DFT results

| crystal | system | method | remark | ionic polarization from formal charges [μC/cm²] |
|---|---|---|---|---|
| SrTiO3 (perovskite, 8 f.u. cell, 4 Pb in place of Sr) | one quasi-random cell, stress-free, space group P42mc, pseudocubic axes a ≤ b ≤ c | DFT (PBEsol) | not checked against measurements; the cell is polar, so this may be a frozen ferroelectric's response; omits the quantum motion that keeps real SrTiO3 non-polar; includes local shifts around the defects | 37.5 |
| superlattice of alternating (110) layers of perovskite SrTiO3 and CaTiO3 | 3 and 1 cation planes in turn, stress-free, space group Pnc2, pseudocubic axes a ≤ b | DFT-LDA | not checked against measurements; the cell is polar, so this may be a frozen ferroelectric's response; omits the quantum motion that keeps real SrTiO3 non-polar | 14.1 |
| anatase TiO2 with 1 Al for Ti and 1 P for Ti in 16 formula units | lowest arrangement found, stress-free, space group P1, the ideal anatase cell's axes a ≤ b | r2SCAN+rVV10 | not checked against measurements; the cell is polar, so this may be a frozen ferroelectric's response; includes local shifts around the defects | 10.7 |
| perovskite KTaO3 with 4 Nb for Ta in 8 formula units | one quasi-random cell, stress-free, space group Cc, pseudocubic axes a ≤ b ≤ c | DFT-LDA | not checked against measurements; the cell is polar, so this may be a frozen ferroelectric's response; the soft mode is very sensitive to the pseudopotentials; includes local shifts around the defects | 9.8 |
| 8-formula-unit perovskite CaTiO3 supercell with 1 K for Ca and 1 Ta for Ti | one quasi-random cell, stress-free, space group P1, pseudocubic axes a ≤ b ≤ c | DFT-LDA | not checked against measurements; the perovskite cell's tilts and polarity may come from its cation order; the cell is polar, so this may be a frozen ferroelectric's response; includes local shifts around the defects | 8.3 |
| Ruddlesden-Popper Ba4Ti3O10 | (001) film at -2% biaxial strain, space group Fmm2, the ideal Ruddlesden-Popper cell's axes a ≤ b | DFT (PBEsol) | not checked against measurements; functionals disagree on whether it's polar; the soft mode is very sensitive to the pseudopotentials; the cell is polar, so this may be a frozen ferroelectric's response | 2.0 |